First-principles data

Task: estimate the DFT (r2SCAN) result for V_C near the interface of SiO2 on the polar faces of 4H-SiC, model 3 (SiC side of interface 1 between Si-face 4H-SiC(0001) and SiO2, depth 3.8 Å, site with bonds to 4 Si) (remark: one site in one model; the same calculation in HSE06 missed its lab check).
Answer: E(+2/+1) − E_V in terms of the 4H-SiC valence band edge 0.86 eV, E(+1/0) − E_V in terms of the 4H-SiC valence band edge 1.14 eV, E(0/-1) − E_V in terms of the 4H-SiC valence band edge 2.20 eV and E(-1/-2) − E_V in terms of the 4H-SiC valence band edge 2.35 eV

Q: What does DFT (r2SCAN) give for a vacancy on an O site with H incorporated, near the interface of Al2O3 on 4H-SiC(0001) (0.8 Å inside the amorphous Al2O3 layer from interface 1, which it forms with the Si face ((0001)) of 4H-SiC) (remark: one site in one model; a metastable level in HSE06; the glass itself may hold the carrier; includes a wider rearrangement of the stack; the same calculation in HSE06 missed its lab check)?
A: The E(0/-1) − E_V in terms of the 4H-SiC valence band edge is 2.02 eV.